crystal  symmetry  method  shear modulus [GPa]  Young's modulus [GPa]
monoclinic Y<sub>13</sub>Co<sub>2</sub>  C2/m, No. 12  r2SCAN  23  58
Ag40Au15Al  P1  PBEsol  36  99
triclinic LiV<sub>4</sub>O<sub>10</sub>  P1, No. 1  r2SCAN+U  20  48
Sr2Zn5Ga3  P-4m2  r2SCAN  29  74
monoclinic InAl<sub>2</sub>As<sub>3</sub>  Cc, No. 9  r2SCAN+rVV10  39  98
rhombohedral Mo<sub>3</sub>C<sub>2</sub>  R-3c, No. 167  PBEsol  113  302
orthorhombic ZrZnIn  Cmmm, No. 65  r2SCAN  61  152
tetragonal Cs<sub>3</sub>Ta(O<sub>2</sub>)<sub>4</sub>  I-42m, No. 121  r2SCAN+rVV10  14  37
orthorhombic Mo<sub>3</sub>Rh<sub>4</sub>  Immm, No. 71  r2SCAN  139  360
monoclinic Sc<sub>2</sub>WC<sub>2</sub>  C2/c, No. 15  r2SCAN  113  275
orthorhombic Hf<sub>2</sub>Zr<sub>2</sub>O  Cmce, No. 64  r2SCAN  75  190
CuAu6In2  P42/mnm  r2SCAN  21  59
Al5Sb3Te3  Pmm2  r2SCAN+rVV10  23  59
hexagonal CaPt<sub>5</sub>  P6/mmm, No. 191  r2SCAN  78  206
hexagonal Ti<sub>4</sub>Al<sub>3</sub>  P6/mmm, No. 191  r2SCAN  102  241
trigonal Tm<sub>3</sub>Mg<sub>2</sub>Al  P-3m1, No. 164  r2SCAN  35  88
monoclinic RuSi<sub>2</sub>  C2/m, No. 12  r2SCAN  129  317
ZnIn2SnO6  R3  r2SCAN+rVV10  71  188
Ba3AlAs3  Cmce  r2SCAN+rVV10  20  52
rhombohedral LaB<sub>2</sub>C  R-3m, No. 166  r2SCAN  103  249
tetragonal Ti<sub>2</sub>Si  I4/mcm, No. 140  PBEsol  106  257
rhombohedral Bi<sub>2</sub>SbSe  R-3m, No. 166  r2SCAN+rVV10  14  39
orthorhombic Sr<sub>2</sub>Au<sub>3</sub>Sn<sub>5</sub>  Cmc2<sub>1</sub>, No. 36  r2SCAN+rVV10  19  52
gamma-SrRh<sub>2</sub>As<sub>2</sub>  -  r2SCAN  33  88
rhombohedral Hf<sub>2</sub>CuAl<sub>3</sub>  R-3m, No. 166  r2SCAN  97  234
monoclinic Zr<sub>3</sub>NbC<sub>4</sub>  C2/m, No. 12  r2SCAN  190  455
CeAl4  I4/mmm  r2SCAN  30  80
schreibersite (Fe<sub>3</sub>P)  -  r2SCAN  74  194
tetragonal CaMn<sub>4</sub>Al<sub>8</sub>  I4/mmm, No. 139  r2SCAN  68  160
orthorhombic CeHfNi<sub>2</sub>  Amm2, No. 38  r2SCAN  35  95
Ca3RhSn3  C2/m  r2SCAN  27  69
orthorhombic ordered Hg<sub>0.25</sub>Zn<sub>0.75</sub>S  Pmn2<sub>1</sub>, No. 31  r2SCAN+rVV10  28  75